Simulation summary

When orthorhombic RbCuHfS₃ (rubidium copper hafnium sulfide) [Cmcm, orthorhombic] (temperature: 300, mass of: Rb, mass: 204.4) is calculated with Boltzmann equation in r2SCAN, with Rb's mass set to 204.4, the directionally averaged κ_L at 300 K from the r2SCAN phonon BTE with one element's mass altered is 2.63 W m⁻¹ K⁻¹, the maximum directional κ_L at 300 K from the r2SCAN phonon Boltzmann transport equation with one element's mass modified is 3.75 W m⁻¹ K⁻¹, the lowest directional κ_L at 300 K (r2SCAN, phonon BTE, mass of one element altered) is 0.86 W m⁻¹ K⁻¹, the lattice thermal conductivity anisotropy κ_max/κ_min at 300 K with one element's mass changed (BTE, r2SCAN) is 4.36, the isotopically pure average lattice thermal conductivity at 300 K (r2SCAN, BTE, one element's mass changed) is 2.66 W m⁻¹ K⁻¹ and the mean relative phonon linewidth at 300 K (BTE, r2SCAN, one element's mass changed) is 2.50 %.
We ran Boltzmann equation in r2SCAN+rVV10, with Se's mass set to 127.6 on cubic ordered ZnTe₀.₇₅Se₀.₂₅ [P-43m, cubic] (temperature: 300, grain: 50, mass of: Se, mass: 127.6) and found that its directionally averaged κ_L at 300 K from the r2SCAN phonon BTE with one element's mass altered is 15.90 W m⁻¹ K⁻¹, its maximum directional κ_L at 300 K from the r2SCAN phonon Boltzmann transport equation with one element's mass modified is 15.90 W m⁻¹ K⁻¹, its lowest directional κ_L at 300 K (r2SCAN, phonon BTE, mass of one element altered) is 15.90 W m⁻¹ K⁻¹, its lattice thermal conductivity anisotropy κ_max/κ_min at 300 K with one element's mass changed (BTE, r2SCAN) is 1.00, its isotopically pure average lattice thermal conductivity at 300 K (r2SCAN, BTE, one element's mass changed) is 16.46 W m⁻¹ K⁻¹ and its mean relative phonon linewidth at 300 K (BTE, r2SCAN, one element's mass changed) is 1.05 %.
When orthorhombic ordered Ga₀.₂Al₀.₈P [Cmc2₁, orthorhombic] (temperature: 300, grain: 20, mass of: Ga, mass: 27.0) is calculated with Boltzmann equation in r2SCAN+rVV10, with Ga's mass set to 27, the directionally averaged κ_L at 300 K from the r2SCAN phonon BTE with one element's mass altered is 77.36 W m⁻¹ K⁻¹, the maximum directional κ_L at 300 K from the r2SCAN phonon Boltzmann transport equation with one element's mass modified is 84.30 W m⁻¹ K⁻¹, the lowest directional κ_L at 300 K (r2SCAN, phonon BTE, mass of one element altered) is 67.60 W m⁻¹ K⁻¹, the lattice thermal conductivity anisotropy κ_max/κ_min at 300 K with one element's mass changed (BTE, r2SCAN) is 1.25, the isotopically pure average lattice thermal conductivity at 300 K (r2SCAN, BTE, one element's mass changed) is 77.75 W m⁻¹ K⁻¹ and the mean relative phonon linewidth at 300 K (BTE, r2SCAN, one element's mass changed) is 0.32 %.
When tetragonal AgCu₂TaTe₄ (silver copper tantalum telluride) [P-42m, tetragonal] (temperature: 300, mass of: Ag, mass: 197.0) is calculated with Boltzmann equation in r2SCAN, with Ag's mass set to 197, the directionally averaged κ_L at 300 K from the r2SCAN phonon BTE with one element's mass altered is 2.81 W m⁻¹ K⁻¹, the maximum directional κ_L at 300 K from the r2SCAN phonon Boltzmann transport equation with one element's mass modified is 3.08 W m⁻¹ K⁻¹, the lowest directional κ_L at 300 K (r2SCAN, phonon BTE, mass of one element altered) is 2.26 W m⁻¹ K⁻¹, the lattice thermal conductivity anisotropy κ_max/κ_min at 300 K with one element's mass changed (BTE, r2SCAN) is 1.36, the isotopically pure average lattice thermal conductivity at 300 K (r2SCAN, BTE, one element's mass changed) is 2.83 W m⁻¹ K⁻¹ and the mean relative phonon linewidth at 300 K (BTE, r2SCAN, one element's mass changed) is 1.64 %.
We ran Boltzmann equation in r2SCAN, with W's mass set to 27 on monoclinic AlWO₄ (aluminum tungsten oxide) [C2/m, monoclinic] (temperature: 300, mass of: W, mass: 27.0) and found that its directionally averaged κ_L at 300 K from the r2SCAN phonon BTE with one element's mass altered is 42.49 W m⁻¹ K⁻¹, its maximum directional κ_L at 300 K from the r2SCAN phonon Boltzmann transport equation with one element's mass modified is 52.04 W m⁻¹ K⁻¹, its lowest directional κ_L at 300 K (r2SCAN, phonon BTE, mass of one element altered) is 30.41 W m⁻¹ K⁻¹, its lattice thermal conductivity anisotropy κ_max/κ_min at 300 K with one element's mass changed (BTE, r2SCAN) is 1.71, its isotopically pure average lattice thermal conductivity at 300 K (r2SCAN, BTE, one element's mass changed) is 42.64 W m⁻¹ K⁻¹ and its mean relative phonon linewidth at 300 K (BTE, r2SCAN, one element's mass changed) is 0.68 %.
We ran Boltzmann equation in r2SCAN+rVV10, with Cl's mass set to 79.9 on rhombohedral MgSi₂P₂Cl₂ [R-3m, rhombohedral] (temperature: 300, mass of: Cl, mass: 79.9) and found that its directionally averaged κ_L at 300 K from the r2SCAN phonon BTE with one element's mass altered is 22.36 W m⁻¹ K⁻¹, its maximum directional κ_L at 300 K from the r2SCAN phonon Boltzmann transport equation with one element's mass modified is 33.14 W m⁻¹ K⁻¹, its lowest directional κ_L at 300 K (r2SCAN, phonon BTE, mass of one element altered) is 0.79 W m⁻¹ K⁻¹, its lattice thermal conductivity anisotropy κ_max/κ_min at 300 K with one element's mass changed (BTE, r2SCAN) is 42.12, its isotopically pure average lattice thermal conductivity at 300 K (r2SCAN, BTE, one element's mass changed) is 23.26 W m⁻¹ K⁻¹ and its mean relative phonon linewidth at 300 K (BTE, r2SCAN, one element's mass changed) is 1.50 %.
We ran Boltzmann equation in r2SCAN, with As's mass set to 30 on hexagonal ThAsH [P6₃/mmc, hexagonal] (temperature: 300, mass of: As, mass: 30.0) and found that its directionally averaged κ_L at 300 K from the r2SCAN phonon BTE with one element's mass altered is 27.25 W m⁻¹ K⁻¹, its maximum directional κ_L at 300 K from the r2SCAN phonon Boltzmann transport equation with one element's mass modified is 29.75 W m⁻¹ K⁻¹, its lowest directional κ_L at 300 K (r2SCAN, phonon BTE, mass of one element altered) is 22.25 W m⁻¹ K⁻¹, its lattice thermal conductivity anisotropy κ_max/κ_min at 300 K with one element's mass changed (BTE, r2SCAN) is 1.34, its isotopically pure average lattice thermal conductivity at 300 K (r2SCAN, BTE, one element's mass changed) is 27.38 W m⁻¹ K⁻¹ and its mean relative phonon linewidth at 300 K (BTE, r2SCAN, one element's mass changed) is 0.49 %.
When trigonal YTmO₂Cl₂ [P3m1, trigonal] (temperature: 300, mass of: Y, mass: 168.9) is calculated with Boltzmann equation in r2SCAN+D4, with Y's mass set to 168.9, the directionally averaged κ_L at 300 K from the r2SCAN phonon BTE with one element's mass altered is 12.17 W m⁻¹ K⁻¹, the isotopically pure average lattice thermal conductivity at 300 K (r2SCAN, BTE, one element's mass changed) is 12.27 W m⁻¹ K⁻¹, the mean relative phonon linewidth at 300 K (BTE, r2SCAN, one element's mass changed) is 1.10 %, the coherence fraction κ_C/(κ_P + κ_C) at 300 K from r2SCAN BTE calculations with one element's mass modified is 1.00 %, the four-phonon scattering fraction for heat-carrying modes at 300 K from the Boltzmann transport equation with r2SCAN and an altered atomic mass for one element is 4.0 % and the phonon mean free path at 50% cumulative lattice thermal conductivity at 300 K (BTE, r2SCAN, one element's mass changed) is 42.9 nm.
When orthorhombic BaMgHgSb₂ (barium magnesium mercury antimonide) [Pnma, orthorhombic] (temperature: 300, mass of: Hg, mass: 112.4) is calculated with Boltzmann equation in r2SCAN+rVV10, with Hg's mass set to 112.4, the directionally averaged κ_L at 300 K from the r2SCAN phonon BTE with one element's mass altered is 0.52 W m⁻¹ K⁻¹, the maximum directional κ_L at 300 K from the r2SCAN phonon Boltzmann transport equation with one element's mass modified is 0.73 W m⁻¹ K⁻¹, the lowest directional κ_L at 300 K (r2SCAN, phonon BTE, mass of one element altered) is 0.34 W m⁻¹ K⁻¹, the lattice thermal conductivity anisotropy κ_max/κ_min at 300 K with one element's mass changed (BTE, r2SCAN) is 2.14, the isotopically pure average lattice thermal conductivity at 300 K (r2SCAN, BTE, one element's mass changed) is 0.52 W m⁻¹ K⁻¹ and the mean relative phonon linewidth at 300 K (BTE, r2SCAN, one element's mass changed) is 5.44 %.
We ran Boltzmann equation in r2SCAN, with Cu's mass set to 16 on Cu3TaTe4 [P-43m] (temperature: 300, mass of: Cu, mass: 16.0) and found that its directionally averaged κ_L at 300 K from the r2SCAN phonon BTE with one element's mass altered is 9.00 W m⁻¹ K⁻¹, its maximum directional κ_L at 300 K from the r2SCAN phonon Boltzmann transport equation with one element's mass modified is 9.00 W m⁻¹ K⁻¹, its lowest directional κ_L at 300 K (r2SCAN, phonon BTE, mass of one element altered) is 9.00 W m⁻¹ K⁻¹, its lattice thermal conductivity anisotropy κ_max/κ_min at 300 K with one element's mass changed (BTE, r2SCAN) is 1.00, its isotopically pure average lattice thermal conductivity at 300 K (r2SCAN, BTE, one element's mass changed) is 9.39 W m⁻¹ K⁻¹ and its mean relative phonon linewidth at 300 K (BTE, r2SCAN, one element's mass changed) is 0.92 %.
We ran Boltzmann equation in r2SCAN+rVV10, with Ge's mass set to 28.1 on rhombohedral SnAl₃GeSb₃ [R3m, rhombohedral] (temperature: 300, mass of: Ge, mass: 28.1) and found that its directionally averaged κ_L at 300 K from the r2SCAN phonon BTE with one element's mass altered is 43.49 W m⁻¹ K⁻¹, its maximum directional κ_L at 300 K from the r2SCAN phonon Boltzmann transport equation with one element's mass modified is 46.93 W m⁻¹ K⁻¹, its lowest directional κ_L at 300 K (r2SCAN, phonon BTE, mass of one element altered) is 36.62 W m⁻¹ K⁻¹, its lattice thermal conductivity anisotropy κ_max/κ_min at 300 K with one element's mass changed (BTE, r2SCAN) is 1.28, its isotopically pure average lattice thermal conductivity at 300 K (r2SCAN, BTE, one element's mass changed) is 46.51 W m⁻¹ K⁻¹ and its mean relative phonon linewidth at 300 K (BTE, r2SCAN, one element's mass changed) is 0.20 %.
When MnGe3O8 [Cmmm] (temperature: 300, mass of: Mn, mass: 47.9) is calculated with Boltzmann equation in r2SCAN, with Mn's mass set to 47.9 (remark: without scattering by spins), the directionally averaged κ_L at 300 K from the r2SCAN phonon BTE with one element's mass altered is 38.75 W m⁻¹ K⁻¹, the maximum directional κ_L at 300 K from the r2SCAN phonon Boltzmann transport equation with one element's mass modified is 49.27 W m⁻¹ K⁻¹, the lowest directional κ_L at 300 K (r2SCAN, phonon BTE, mass of one element altered) is 31.70 W m⁻¹ K⁻¹, the lattice thermal conductivity anisotropy κ_max/κ_min at 300 K with one element's mass changed (BTE, r2SCAN) is 1.55, the isotopically pure average lattice thermal conductivity at 300 K (r2SCAN, BTE, one element's mass changed) is 40.44 W m⁻¹ K⁻¹ and the a-axis lattice thermal conductivity κ_lat at 300 K with mass substitution on one element (r2SCAN, phonon BTE) is 35.28 W m⁻¹ K⁻¹.
When orthorhombic CaPtO₃ (calcium platinum oxide) [Cmcm, orthorhombic] (temperature: 300, mass of: Pt, mass: 103.0) is calculated with Boltzmann equation in r2SCAN, with Pt's mass set to 103, the directionally averaged κ_L at 300 K from the r2SCAN phonon BTE with one element's mass altered is 26.77 W m⁻¹ K⁻¹, the maximum directional κ_L at 300 K from the r2SCAN phonon Boltzmann transport equation with one element's mass modified is 45.03 W m⁻¹ K⁻¹, the lowest directional κ_L at 300 K (r2SCAN, phonon BTE, mass of one element altered) is 13.21 W m⁻¹ K⁻¹, the lattice thermal conductivity anisotropy κ_max/κ_min at 300 K with one element's mass changed (BTE, r2SCAN) is 3.41, the isotopically pure average lattice thermal conductivity at 300 K (r2SCAN, BTE, one element's mass changed) is 27.24 W m⁻¹ K⁻¹ and the mean relative phonon linewidth at 300 K (BTE, r2SCAN, one element's mass changed) is 0.68 %.
We ran Boltzmann equation in r2SCAN, with Si's mass set to 72.6 on orthorhombic ordered Ge₀.₅Si₀.₅O₂ [Cmmm, orthorhombic] (temperature: 300, grain: 20, mass of: Si, mass: 72.6) and found that its directionally averaged κ_L at 300 K from the r2SCAN phonon BTE with one element's mass altered is 48.95 W m⁻¹ K⁻¹, its maximum directional κ_L at 300 K from the r2SCAN phonon Boltzmann transport equation with one element's mass modified is 63.92 W m⁻¹ K⁻¹, its lowest directional κ_L at 300 K (r2SCAN, phonon BTE, mass of one element altered) is 37.90 W m⁻¹ K⁻¹, its lattice thermal conductivity anisotropy κ_max/κ_min at 300 K with one element's mass changed (BTE, r2SCAN) is 1.69, its isotopically pure average lattice thermal conductivity at 300 K (r2SCAN, BTE, one element's mass changed) is 50.82 W m⁻¹ K⁻¹ and its mean relative phonon linewidth at 300 K (BTE, r2SCAN, one element's mass changed) is 0.79 %.
We ran Boltzmann equation in r2SCAN, with Al's mass set to 10.8 on tetragonal AlC₂P [I-42d, tetragonal] (temperature: 300, grain: 20, mass of: Al, mass: 10.8) and found that its directionally averaged κ_L at 300 K from the r2SCAN phonon BTE with one element's mass altered is 288.78 W m⁻¹ K⁻¹, its maximum directional κ_L at 300 K from the r2SCAN phonon Boltzmann transport equation with one element's mass modified is 306.81 W m⁻¹ K⁻¹, its lowest directional κ_L at 300 K (r2SCAN, phonon BTE, mass of one element altered) is 279.77 W m⁻¹ K⁻¹, its lattice thermal conductivity anisotropy κ_max/κ_min at 300 K with one element's mass changed (BTE, r2SCAN) is 1.10, its isotopically pure average lattice thermal conductivity at 300 K (r2SCAN, BTE, one element's mass changed) is 290.90 W m⁻¹ K⁻¹ and its mean relative phonon linewidth at 300 K (BTE, r2SCAN, one element's mass changed) is 0.10 %.
We ran Boltzmann equation in r2SCAN, with K's mass set to 133 on KSi2As3 [C2/c] (temperature: 300, mass of: K, mass: 133.0) and found that its directionally averaged κ_L at 300 K from the r2SCAN phonon BTE with one element's mass altered is 1.19 W m⁻¹ K⁻¹, its maximum directional κ_L at 300 K from the r2SCAN phonon Boltzmann transport equation with one element's mass modified is 1.60 W m⁻¹ K⁻¹, its lowest directional κ_L at 300 K (r2SCAN, phonon BTE, mass of one element altered) is 0.36 W m⁻¹ K⁻¹, its lattice thermal conductivity anisotropy κ_max/κ_min at 300 K with one element's mass changed (BTE, r2SCAN) is 4.49, its isotopically pure average lattice thermal conductivity at 300 K (r2SCAN, BTE, one element's mass changed) is 1.22 W m⁻¹ K⁻¹ and its mean relative phonon linewidth at 300 K (BTE, r2SCAN, one element's mass changed) is 3.13 %.
When rhombohedral ordered LaGa₀.₅Al₀.₅O₃ [R-3, rhombohedral] (temperature: 300, mass of: Ga, mass: 27.0) is calculated with Boltzmann equation in r2SCAN, with Ga's mass set to 27, the directionally averaged κ_L at 300 K from the r2SCAN phonon BTE with one element's mass altered is 5.35 W m⁻¹ K⁻¹, the maximum directional κ_L at 300 K from the r2SCAN phonon Boltzmann transport equation with one element's mass modified is 6.37 W m⁻¹ K⁻¹, the lowest directional κ_L at 300 K (r2SCAN, phonon BTE, mass of one element altered) is 4.84 W m⁻¹ K⁻¹, the lattice thermal conductivity anisotropy κ_max/κ_min at 300 K with one element's mass changed (BTE, r2SCAN) is 1.32, the isotopically pure average lattice thermal conductivity at 300 K (r2SCAN, BTE, one element's mass changed) is 5.36 W m⁻¹ K⁻¹ and the mean relative phonon linewidth at 300 K (BTE, r2SCAN, one element's mass changed) is 2.74 %.
When rhombohedral Ca₂Y₃In₃Te₈ (calcium yttrium indium telluride) [R-3m, rhombohedral] (temperature: 300, mass of: Y, mass: 175.0) is calculated with Boltzmann equation in r2SCAN, with Y's mass set to 175, the directionally averaged κ_L at 300 K from the r2SCAN phonon BTE with one element's mass altered is 1.40 W m⁻¹ K⁻¹, the maximum directional κ_L at 300 K from the r2SCAN phonon Boltzmann transport equation with one element's mass modified is 1.41 W m⁻¹ K⁻¹, the lowest directional κ_L at 300 K (r2SCAN, phonon BTE, mass of one element altered) is 1.39 W m⁻¹ K⁻¹, the lattice thermal conductivity anisotropy κ_max/κ_min at 300 K with one element's mass changed (BTE, r2SCAN) is 1.02, the isotopically pure average lattice thermal conductivity at 300 K (r2SCAN, BTE, one element's mass changed) is 1.41 W m⁻¹ K⁻¹ and the mean relative phonon linewidth at 300 K (BTE, r2SCAN, one element's mass changed) is 2.70 %.
When trigonal PtSnS₄ (platinum tin sulfide) [P-3m1, trigonal] (temperature: 300, mass of: Pt, mass: 118.7) is calculated with Boltzmann equation in r2SCAN+rVV10, with Pt's mass set to 118.7, the directionally averaged κ_L at 300 K from the r2SCAN phonon BTE with one element's mass altered is 36.69 W m⁻¹ K⁻¹, the maximum directional κ_L at 300 K from the r2SCAN phonon Boltzmann transport equation with one element's mass modified is 54.29 W m⁻¹ K⁻¹, the lowest directional κ_L at 300 K (r2SCAN, phonon BTE, mass of one element altered) is 1.49 W m⁻¹ K⁻¹, the lattice thermal conductivity anisotropy κ_max/κ_min at 300 K with one element's mass changed (BTE, r2SCAN) is 36.50, the isotopically pure average lattice thermal conductivity at 300 K (r2SCAN, BTE, one element's mass changed) is 37.45 W m⁻¹ K⁻¹ and the mean relative phonon linewidth at 300 K (BTE, r2SCAN, one element's mass changed) is 1.10 %.
We ran Boltzmann equation in r2SCAN+rVV10, with Pt's mass set to 55.9 on orthorhombic CuPtO₂ (copper platinum oxide) [Pmna, orthorhombic] (temperature: 300, mass of: Pt, mass: 55.9) (remark: without scattering by spins) and found that its directionally averaged κ_L at 300 K from the r2SCAN phonon BTE with one element's mass altered is 46.61 W m⁻¹ K⁻¹, its maximum directional κ_L at 300 K from the r2SCAN phonon Boltzmann transport equation with one element's mass modified is 48.88 W m⁻¹ K⁻¹, its lowest directional κ_L at 300 K (r2SCAN, phonon BTE, mass of one element altered) is 45.45 W m⁻¹ K⁻¹, its lattice thermal conductivity anisotropy κ_max/κ_min at 300 K with one element's mass changed (BTE, r2SCAN) is 1.08, its isotopically pure average lattice thermal conductivity at 300 K (r2SCAN, BTE, one element's mass changed) is 47.48 W m⁻¹ K⁻¹ and its a-axis lattice thermal conductivity κ_lat at 300 K with mass substitution on one element (r2SCAN, phonon BTE) is 45.45 W m⁻¹ K⁻¹.
When tetragonal MnLaSbO [P4/nmm, tetragonal] (temperature: 300, mass of: Sb, mass: 74.9) is calculated with Boltzmann equation in r2SCAN, with Sb's mass set to 74.9 (remark: without scattering by spins), the directionally averaged κ_L at 300 K from the r2SCAN phonon BTE with one element's mass altered is 7.01 W m⁻¹ K⁻¹, the maximum directional κ_L at 300 K from the r2SCAN phonon Boltzmann transport equation with one element's mass modified is 8.50 W m⁻¹ K⁻¹, the lowest directional κ_L at 300 K (r2SCAN, phonon BTE, mass of one element altered) is 4.04 W m⁻¹ K⁻¹, the lattice thermal conductivity anisotropy κ_max/κ_min at 300 K with one element's mass changed (BTE, r2SCAN) is 2.11, the isotopically pure average lattice thermal conductivity at 300 K (r2SCAN, BTE, one element's mass changed) is 7.02 W m⁻¹ K⁻¹ and the a-axis lattice thermal conductivity κ_lat at 300 K with mass substitution on one element (r2SCAN, phonon BTE) is 8.50 W m⁻¹ K⁻¹.
When triclinic GaKSi₇Te₁₂ [P1, triclinic] (temperature: 300, mass of: K, mass: 133.0) is calculated with Boltzmann equation in r2SCAN, with K's mass set to 133, the directionally averaged κ_L at 300 K from the r2SCAN phonon BTE with one element's mass altered is 0.25 W m⁻¹ K⁻¹, the maximum directional κ_L at 300 K from the r2SCAN phonon Boltzmann transport equation with one element's mass modified is 0.29 W m⁻¹ K⁻¹, the lowest directional κ_L at 300 K (r2SCAN, phonon BTE, mass of one element altered) is 0.23 W m⁻¹ K⁻¹, the lattice thermal conductivity anisotropy κ_max/κ_min at 300 K with one element's mass changed (BTE, r2SCAN) is 1.25, the isotopically pure average lattice thermal conductivity at 300 K (r2SCAN, BTE, one element's mass changed) is 0.26 W m⁻¹ K⁻¹ and the mean relative phonon linewidth at 300 K (BTE, r2SCAN, one element's mass changed) is 4.00 %.
When Bi2MgO6 [P42/mnm] (temperature: 300, grain: 50, mass of: Mg, mass: 65.4) is calculated with Boltzmann equation in r2SCAN, with Mg's mass set to 65.4, the directionally averaged κ_L at 300 K from the r2SCAN phonon BTE with one element's mass altered is 12.39 W m⁻¹ K⁻¹, the maximum directional κ_L at 300 K from the r2SCAN phonon Boltzmann transport equation with one element's mass modified is 12.46 W m⁻¹ K⁻¹, the lowest directional κ_L at 300 K (r2SCAN, phonon BTE, mass of one element altered) is 12.35 W m⁻¹ K⁻¹, the lattice thermal conductivity anisotropy κ_max/κ_min at 300 K with one element's mass changed (BTE, r2SCAN) is 1.01, the isotopically pure average lattice thermal conductivity at 300 K (r2SCAN, BTE, one element's mass changed) is 12.52 W m⁻¹ K⁻¹ and the mean relative phonon linewidth at 300 K (BTE, r2SCAN, one element's mass changed) is 1.23 %.
When cubic ordered In₀.₂₅Al₀.₇₅Sb [P-43m, cubic] (temperature: 300, mass of: In, mass: 27.0) is calculated with Boltzmann equation in r2SCAN+rVV10, with In's mass set to 27, the directionally averaged κ_L at 300 K from the r2SCAN phonon BTE with one element's mass altered is 34.79 W m⁻¹ K⁻¹, the maximum directional κ_L at 300 K from the r2SCAN phonon Boltzmann transport equation with one element's mass modified is 34.79 W m⁻¹ K⁻¹, the lowest directional κ_L at 300 K (r2SCAN, phonon BTE, mass of one element altered) is 34.79 W m⁻¹ K⁻¹, the lattice thermal conductivity anisotropy κ_max/κ_min at 300 K with one element's mass changed (BTE, r2SCAN) is 1.00, the isotopically pure average lattice thermal conductivity at 300 K (r2SCAN, BTE, one element's mass changed) is 35.57 W m⁻¹ K⁻¹ and the mean relative phonon linewidth at 300 K (BTE, r2SCAN, one element's mass changed) is 0.24 %.
We ran Boltzmann equation in r2SCAN, with Ga's mass set to 27 on rhombohedral GaAlO₃ (gallium aluminum oxide) [R-3, rhombohedral] (temperature: 300, mass of: Ga, mass: 27.0) and found that its directionally averaged κ_L at 300 K from the r2SCAN phonon BTE with one element's mass altered is 23.59 W m⁻¹ K⁻¹, its maximum directional κ_L at 300 K from the r2SCAN phonon Boltzmann transport equation with one element's mass modified is 23.70 W m⁻¹ K⁻¹, its lowest directional κ_L at 300 K (r2SCAN, phonon BTE, mass of one element altered) is 23.37 W m⁻¹ K⁻¹, its lattice thermal conductivity anisotropy κ_max/κ_min at 300 K with one element's mass changed (BTE, r2SCAN) is 1.01, its isotopically pure average lattice thermal conductivity at 300 K (r2SCAN, BTE, one element's mass changed) is 23.69 W m⁻¹ K⁻¹ and its mean relative phonon linewidth at 300 K (BTE, r2SCAN, one element's mass changed) is 1.04 %.
When Zn2BeO3 [Cmc21] (temperature: 300, mass of: Be, mass: 24.3) is calculated with Boltzmann equation in r2SCAN, with Be's mass set to 24.3, the directionally averaged κ_L at 300 K from the r2SCAN phonon BTE with one element's mass altered is 20.08 W m⁻¹ K⁻¹, the maximum directional κ_L at 300 K from the r2SCAN phonon Boltzmann transport equation with one element's mass modified is 20.88 W m⁻¹ K⁻¹, the lowest directional κ_L at 300 K (r2SCAN, phonon BTE, mass of one element altered) is 18.57 W m⁻¹ K⁻¹, the lattice thermal conductivity anisotropy κ_max/κ_min at 300 K with one element's mass changed (BTE, r2SCAN) is 1.12, the isotopically pure average lattice thermal conductivity at 300 K (r2SCAN, BTE, one element's mass changed) is 21.07 W m⁻¹ K⁻¹ and the mean relative phonon linewidth at 300 K (BTE, r2SCAN, one element's mass changed) is 1.06 %.
When ZnBeTe2 [P-4m2] (temperature: 300, mass of: Zn, mass: 9.0) is calculated with Boltzmann equation in r2SCAN+rVV10, with Zn's mass set to 9, the directionally averaged κ_L at 300 K from the r2SCAN phonon BTE with one element's mass altered is 36.91 W m⁻¹ K⁻¹, the maximum directional κ_L at 300 K from the r2SCAN phonon Boltzmann transport equation with one element's mass modified is 38.33 W m⁻¹ K⁻¹, the lowest directional κ_L at 300 K (r2SCAN, phonon BTE, mass of one element altered) is 34.06 W m⁻¹ K⁻¹, the lattice thermal conductivity anisotropy κ_max/κ_min at 300 K with one element's mass changed (BTE, r2SCAN) is 1.13, the isotopically pure average lattice thermal conductivity at 300 K (r2SCAN, BTE, one element's mass changed) is 45.08 W m⁻¹ K⁻¹ and the mean relative phonon linewidth at 300 K (BTE, r2SCAN, one element's mass changed) is 0.58 %.
When monoclinic Pt₃SnO₈ (platinum tin oxide) [P2/m, monoclinic] (temperature: 300, mass of: Sn, mass: 178.5) is calculated with Boltzmann equation in r2SCAN, with Sn's mass set to 178.5, the directionally averaged κ_L at 300 K from the r2SCAN phonon BTE with one element's mass altered is 50.64 W m⁻¹ K⁻¹, the maximum directional κ_L at 300 K from the r2SCAN phonon Boltzmann transport equation with one element's mass modified is 100.36 W m⁻¹ K⁻¹, the lowest directional κ_L at 300 K (r2SCAN, phonon BTE, mass of one element altered) is 12.45 W m⁻¹ K⁻¹, the lattice thermal conductivity anisotropy κ_max/κ_min at 300 K with one element's mass changed (BTE, r2SCAN) is 8.06, the isotopically pure average lattice thermal conductivity at 300 K (r2SCAN, BTE, one element's mass changed) is 52.75 W m⁻¹ K⁻¹ and the mean relative phonon linewidth at 300 K (BTE, r2SCAN, one element's mass changed) is 0.39 %.
When stannite Cu2ZnSiTe4 [I-42m] (temperature: 300, mass of: Te, mass: 55.5) is calculated with Boltzmann equation in r2SCAN, with Te's mass set to 55.5, the directionally averaged κ_L at 300 K from the r2SCAN phonon BTE with one element's mass altered is 8.34 W m⁻¹ K⁻¹, the maximum directional κ_L at 300 K from the r2SCAN phonon Boltzmann transport equation with one element's mass modified is 8.77 W m⁻¹ K⁻¹, the lowest directional κ_L at 300 K (r2SCAN, phonon BTE, mass of one element altered) is 7.48 W m⁻¹ K⁻¹, the lattice thermal conductivity anisotropy κ_max/κ_min at 300 K with one element's mass changed (BTE, r2SCAN) is 1.17, the isotopically pure average lattice thermal conductivity at 300 K (r2SCAN, BTE, one element's mass changed) is 8.44 W m⁻¹ K⁻¹ and the mean relative phonon linewidth at 300 K (BTE, r2SCAN, one element's mass changed) is 2.23 %.
We ran Boltzmann equation in r2SCAN, with Ac's mass set to 27 on AcAlO3 [Pm-3m] (temperature: 300, mass of: Ac, mass: 27.0) and found that its directionally averaged κ_L at 300 K from the r2SCAN phonon BTE with one element's mass altered is 26.23 W m⁻¹ K⁻¹, its maximum directional κ_L at 300 K from the r2SCAN phonon Boltzmann transport equation with one element's mass modified is 26.23 W m⁻¹ K⁻¹, its lowest directional κ_L at 300 K (r2SCAN, phonon BTE, mass of one element altered) is 26.23 W m⁻¹ K⁻¹, its lattice thermal conductivity anisotropy κ_max/κ_min at 300 K with one element's mass changed (BTE, r2SCAN) is 1.00, its isotopically pure average lattice thermal conductivity at 300 K (r2SCAN, BTE, one element's mass changed) is 26.28 W m⁻¹ K⁻¹ and its mean relative phonon linewidth at 300 K (BTE, r2SCAN, one element's mass changed) is 1.10 %.
When sulvanite-type copper vanadium telluride (temperature: 300, mass of: V, mass: 181.0) is calculated with Boltzmann equation in r2SCAN, with V's mass set to 181, the directionally averaged κ_L at 300 K from the r2SCAN phonon BTE with one element's mass altered is 5.82 W m⁻¹ K⁻¹, the maximum directional κ_L at 300 K from the r2SCAN phonon Boltzmann transport equation with one element's mass modified is 5.82 W m⁻¹ K⁻¹, the lowest directional κ_L at 300 K (r2SCAN, phonon BTE, mass of one element altered) is 5.82 W m⁻¹ K⁻¹, the lattice thermal conductivity anisotropy κ_max/κ_min at 300 K with one element's mass changed (BTE, r2SCAN) is 1.00, the isotopically pure average lattice thermal conductivity at 300 K (r2SCAN, BTE, one element's mass changed) is 5.89 W m⁻¹ K⁻¹ and the mean relative phonon linewidth at 300 K (BTE, r2SCAN, one element's mass changed) is 1.10 %.
When tetragonal ordered Ga₀.₅Al₀.₅Sb [P-4m2, tetragonal] (temperature: 300, mass of: Al, mass: 69.7) is calculated with Boltzmann equation in r2SCAN+rVV10, with Al's mass set to 69.7, the directionally averaged κ_L at 300 K from the r2SCAN phonon BTE with one element's mass altered is 37.39 W m⁻¹ K⁻¹, the maximum directional κ_L at 300 K from the r2SCAN phonon Boltzmann transport equation with one element's mass modified is 37.62 W m⁻¹ K⁻¹, the lowest directional κ_L at 300 K (r2SCAN, phonon BTE, mass of one element altered) is 36.92 W m⁻¹ K⁻¹, the lattice thermal conductivity anisotropy κ_max/κ_min at 300 K with one element's mass changed (BTE, r2SCAN) is 1.02, the isotopically pure average lattice thermal conductivity at 300 K (r2SCAN, BTE, one element's mass changed) is 38.08 W m⁻¹ K⁻¹ and the mean relative phonon linewidth at 300 K (BTE, r2SCAN, one element's mass changed) is 0.48 %.